Ni<sub>5</sub>AuGa<sub>4</sub> [P4/mmm, #123] / r2SCAN meta-GGA / optical absorption per unit volume of a small spherical particle in water between 400 and 700 nm: 26 μm²/μm³ / optical absorption per unit volume of a small spherical particle in water between 700 and 1350 nm: 5.8 μm²/μm³
ZrVPd<sub>6</sub> [P4/mmm, #123] / r2SCAN meta-GGA / optical absorption per unit volume of a small spherical particle in water between 400 and 700 nm: 8.3 μm²/μm³ / optical absorption per unit volume of a small spherical particle in water between 700 and 1350 nm: 2.5 μm²/μm³
Zr<sub>2</sub>AsSe<sub>6</sub> [C2/m, #12] / r2SCAN+rVV10 / optical absorption per unit volume of a small spherical particle in water between 400 and 700 nm: 11 μm²/μm³ / optical absorption per unit volume of a small spherical particle in water between 700 and 1350 nm: 3.5 μm²/μm³
Sc<sub>4</sub>RhGa<sub>2</sub>Al [R-3m, #166] / r2SCAN meta-GGA / optical absorption per unit volume of a small spherical particle in water between 400 and 700 nm: 15 μm²/μm³ / optical absorption per unit volume of a small spherical particle in water between 700 and 1350 nm: 6.0 μm²/μm³